Computed values

crystal  space group  system  method  remark  result
beta-Si<sub>3</sub>N<sub>4</sub>  -  Si–Ge complex (Si<sub>N</sub>–Ge<sub>Si</sub>), charge +2, spin 1/2, on the N site with 3 Si at a mean 1.74 Å, about Cs symmetry, nucleus: N with 3 Si at 1.74 to 1.75 Å, 2.74 Å from the atom with the most spin, mean of 2 alike  PBEsol on HSE06 geometries  -  ¹⁴N Fermi contact hyperfine constant 11.5 MHz; ¹⁴N anisotropic hyperfine constant b (A∥ = a + 2b) 3.82 MHz; ¹⁴N nuclear quadrupole coupling constant -1.91 MHz; integrated spin magnetization in the atom's Voronoi volume 0.072 electrons
monoclinic HfO<sub>2</sub>  -  N–Mg complex (N<sub>O</sub>–Mg<sub>Hf</sub>), charge 0, spin 1/2, on the O site with 3 Hf at a mean 2.08 Å, about C1 symmetry, nucleus: N with 1 O at 1.37 Å, 2 Hf at 2.21 to 2.24 Å and 1 Mg at 2.37 Å, part of the defect and with the most spin  DD-PBE0 on HSE06 geometries  -  ¹⁴N Fermi contact hyperfine constant 28.9 MHz; ¹⁴N anisotropic hyperfine constant b (A∥ = a + 2b) 36.5 MHz; ¹⁴N nuclear quadrupole coupling constant -6.66 MHz; integrated spin magnetization in the atom's Voronoi volume 0.703 electrons
h-BN  -  N–Al complex (N<sub>B</sub>–Al<sub>B</sub>), at the measured lattice, charge -1, spin 1/2, about C1 symmetry, nucleus: N with 3 B at 1.43 to 1.48 Å, 1.48 Å from the atom with the most spin, the higher in isotropic coupling's size of 2 such  hybrid DFT (HSE06)  this charge is never the stable one; a lower, rearranged state exists  ¹⁴N Fermi contact hyperfine constant 10.2 MHz; ¹⁴N anisotropic hyperfine constant b (A∥ = a + 2b) 2.23 MHz; ¹⁴N nuclear quadrupole coupling constant -0.54 MHz; asymmetry parameter of the electric-field-gradient (EFG) tensor 0.73; integrated spin magnetization in the atom's Voronoi volume 0.046 electrons; s-projected spin magnetization within the atom's PAW sphere 0.003 electrons
bixbyite In<sub>2</sub>O<sub>3</sub>  -  Zn–N complex (Zn<sub>In</sub>–N<sub>O</sub>), charge +3, spin 1/2, on the In site with 6 O at a mean 2.19 Å, about C1 symmetry, nucleus: N with 2 O at 1.33 Å and 1 Zn at 1.93 Å, part of the defect and with the most spin  r2SCAN on HSE06 geometries  in a test radical the isotropic part was over 25% off the all-electron value  ¹⁴N Fermi contact hyperfine constant 56.4 MHz; ¹⁴N anisotropic hyperfine constant b (A∥ = a + 2b) 36.3 MHz
alpha-Al2O3  R-3c  Hf on Al's site next to N on O's site, charge -1, spin 1/2, about C1 symmetry, nucleus: N with 3 Al at 1.82 to 1.92 Å and 1 Hf at 2.05 Å, part of the defect, 2.05 Å from the atom with the most spin  DD-PBE0 on HSE06 geometries  -  ¹⁴N Fermi contact hyperfine constant -1.17 MHz; ¹⁴N anisotropic hyperfine constant b (A∥ = a + 2b) 0.31 MHz; ¹⁴N nuclear quadrupole coupling constant -1.33 MHz; integrated spin magnetization in the atom's Voronoi volume 0.000 electrons
AlN  -  Pd-on-Al substitution, charge -1, spin 1, about Cs symmetry, nucleus: N with 3 Al at 1.84 to 1.85 Å and 1 Pd at 2.13 Å, 2.13 Å from the atom with the most spin, mean of 2 alike  hybrid DFT (HSE06)  -  ¹⁴N Fermi contact hyperfine constant 11.6 MHz; ¹⁴N anisotropic hyperfine constant b (A∥ = a + 2b) 4.89 MHz; ¹⁴N nuclear quadrupole coupling constant 1.89 MHz; asymmetry parameter of the electric-field-gradient (EFG) tensor 0.15; integrated spin magnetization in the atom's Voronoi volume 0.208 electrons; s-projected spin magnetization within the atom's PAW sphere 0.010 electrons
wurtzite GaN  P63mc  In on Ga's site next to a vacancy of Ga, charge -1, spin 1, about Cs symmetry, nucleus: N with 3 Ga at 1.92 to 1.93 Å, with the most spin, mean of 2 alike  PBEsol on HSE06 geometries  -  ¹⁴N Fermi contact hyperfine constant 12.5 MHz; ¹⁴N anisotropic hyperfine constant b (A∥ = a + 2b) 14.5 MHz; ¹⁴N nuclear quadrupole coupling constant 2.33 MHz; integrated spin magnetization in the atom's Voronoi volume 0.641 electrons
HfSiO4  I41/amd  N on O's site next to Si on Hf's site, charge -2, spin 1/2, about C1 symmetry, nucleus: N with 2 Si at 1.65 to 1.68 Å and 1 Hf at 2.15 Å, part of the defect, 1.68 Å from the atom with the most spin  r2SCAN on HSE06 geometries  in a test radical the isotropic part was over 25% off the all-electron value  ¹⁴N Fermi contact hyperfine constant 24.3 MHz; ¹⁴N anisotropic hyperfine constant b (A∥ = a + 2b) 3.46 MHz
cubic Y<sub>2</sub>O<sub>3</sub>  -  N–N complex (N<sub>O</sub>–N<sub>O</sub>), charge +3, spin 1/2, about C1 symmetry, nucleus: N with 1 N at 1.18 Å and 3 Y at 2.42 to 2.95 Å, part of the defect and with the most spin  DD-PBE0 on HSE06 geometries  -  ¹⁴N Fermi contact hyperfine constant 8.92 MHz; ¹⁴N anisotropic hyperfine constant b (A∥ = a + 2b) 24.1 MHz; ¹⁴N nuclear quadrupole coupling constant 5.35 MHz; integrated spin magnetization in the atom's Voronoi volume 0.436 electrons
monoclinic ZrO2  P21/c  F on O's site next to N on O's site, charge -1, spin 1/2, on the O site with 4 Zr at a mean 2.21 Å and the O site with 3 Zr at a mean 2.09 Å, about C1 symmetry, nucleus: N with 4 Zr at 2.11 to 2.22 Å, part of the defect, 4.58 Å from the atom with the most spin  r2SCAN on HSE06 geometries  in a test radical the isotropic part was over 25% off the all-electron value  ¹⁴N Fermi contact hyperfine constant 0.15 MHz; ¹⁴N anisotropic hyperfine constant b (A∥ = a + 2b) 0.08 MHz
MgO  -  vacancy–N complex (Va<sub>O</sub>–N<sub>O</sub>), charge +2, spin 1/2, about C2 symmetry, nucleus: N with 6 Mg at 2.07 to 2.22 Å, part of the defect and with the most spin  hybrid DFT (HSE06)  -  ¹⁴N Fermi contact hyperfine constant 12.4 MHz; ¹⁴N anisotropic hyperfine constant b (A∥ = a + 2b) 35.8 MHz; ¹⁴N nuclear quadrupole coupling constant 6.45 MHz; asymmetry parameter of the electric-field-gradient (EFG) tensor 0.23; integrated spin magnetization in the atom's Voronoi volume 0.798 electrons; s-projected spin magnetization within the atom's PAW sphere 0.015 electrons
InP  -  vacancy–N complex (Va<sub>P</sub>–N<sub>P</sub>), charge 0, spin 1/2, about C1 symmetry, nucleus: N with 4 In at 2.22 to 2.25 Å, part of the defect, 2.25 Å from the atom with the most spin  DD-PBE0 on HSE06 geometries  this charge is never the stable one  ¹⁴N Fermi contact hyperfine constant 47.8 MHz; ¹⁴N anisotropic hyperfine constant b (A∥ = a + 2b) 3.28 MHz; ¹⁴N nuclear quadrupole coupling constant -0.44 MHz; integrated spin magnetization in the atom's Voronoi volume 0.091 electrons
ZnO  -  Na–N complex (Na<sub>Zn</sub>–N<sub>O</sub>), charge +2, spin 1, about C1 symmetry, nucleus: N with 1 O at 1.25 Å, 2 Zn at 2.08 to 2.10 Å and 1 Na at 2.77 Å, part of the defect and with the most spin  PBEsol on HSE06 geometries  -  ¹⁴N Fermi contact hyperfine constant 12.9 MHz; ¹⁴N anisotropic hyperfine constant b (A∥ = a + 2b) -14.8 MHz; ¹⁴N nuclear quadrupole coupling constant 2.03 MHz; integrated spin magnetization in the atom's Voronoi volume 1.063 electrons
hexagonal La<sub>2</sub>O<sub>3</sub>  P-3m1  N–Al complex (N<sub>O</sub>–Al<sub>La</sub>), charge 0, spin 1/2, on the O site with 6 La at a mean 2.73 Å, about Cs symmetry, nucleus: N with 5 La at 2.43 to 2.75 Å, part of the defect and with the most spin  DD-PBE0 on HSE06 geometries  this charge is never the stable one  ¹⁴N Fermi contact hyperfine constant 15.9 MHz; ¹⁴N anisotropic hyperfine constant b (A∥ = a + 2b) 36.8 MHz; ¹⁴N nuclear quadrupole coupling constant 5.76 MHz; integrated spin magnetization in the atom's Voronoi volume 0.881 electrons
4H-SiC  P6<sub>3</sub>mc  N–Ti complex (N<sub>i</sub>–Ti<sub>Si</sub>), 4H polytype, charge +2, spin 1/2, on the quasi-cubic site of Si, about Cs symmetry, nucleus: N with 1 C at 1.26 Å, 1 Si at 1.83 Å and 1 Ti at 2.15 Å, part of the defect and with the most spin  r2SCAN on HSE06 geometries  in a test radical the isotropic part was over 25% off the all-electron value  ¹⁴N Fermi contact hyperfine constant 34.1 MHz; ¹⁴N anisotropic hyperfine constant b (A∥ = a + 2b) 28.2 MHz
sinoite (Si<sub>2</sub>N<sub>2</sub>O)  -  Cr-on-Si substitution, charge 0, spin 1, about C1 symmetry, nucleus: N with 2 Si at 1.71 Å and 1 Cr at 1.83 Å, 1.83 Å from the atom with the most spin  PBEsol on HSE06 geometries  -  ¹⁴N Fermi contact hyperfine constant -4.14 MHz; ¹⁴N anisotropic hyperfine constant b (A∥ = a + 2b) -0.87 MHz; ¹⁴N nuclear quadrupole coupling constant -1.27 MHz; integrated spin magnetization in the atom's Voronoi volume 0.044 electrons
HfZrO<sub>4</sub>  Pc  N–Al complex (N<sub>O</sub>–Al<sub>Zr</sub>), polar orthorhombic phase, Hf and Zr in alternate (001) planes, charge -1, spin 1/2, on the O site with 1 Hf and 2 Zr at a mean 2.11 Å, about C1 symmetry, nucleus: N with 1 Al at 1.97 Å, 1 Hf at 2.22 Å and 1 Zr at 2.25 Å, part of the defect and with the most spin  r2SCAN on HSE06 geometries  in a test radical the isotropic part was over 25% off the all-electron value  ¹⁴N Fermi contact hyperfine constant 47.7 MHz; ¹⁴N anisotropic hyperfine constant b (A∥ = a + 2b) 38.1 MHz